First-principles data

Task: estimate the CCSD(T)//ωB97X-D3(BJ) result for the gas-phase dissociative ionization e⁻ + ScCl2Br → ScCl2⁺ + Br + 2 e⁻ (remark: not checked against measurements).
Answer: Eth (thermochemical, 0 K) 11.69 eV

Task: estimate the ωB97M-V/SMD//B3LYP-D4 result for the aqueous cleavage of the Zn-O bond of Zn(OH)(H2O)2-OZn(OH)(H2O)2 (a cluster model of an oxide of In, Ga, Zn or Sn, such as IGZO or ITO) by water (3 further explicit waters, in pure water, hydrolysis) (remark: this method missed its lab check; includes the metal's uptake of water; the metal may hold too few waters; forms with a further bridge, which can be much lower, were left out).
Answer: electronic energy of the reactant complex relative to the isolated reactants -70.6 kJ mol⁻¹, electronic energy change from isolated reactants to the transition state for zinc–oxygen bond cleavage -37.2 kJ mol⁻¹ and electronic energy change from the isolated reactants to the product complex -53.0 kJ mol⁻¹